Simulation summary

HfSnS4 (space group P21/c) by DFT-PBE (remark: doubtful: the gap is so narrow that the bands may be inverted) -> conduction-band effective mass 0.57 m₀
K3MoBr6 (space group Fm-3m) by DFT-PBEsol -> maximum site-projected spin moment 2.293 Bohr magnetons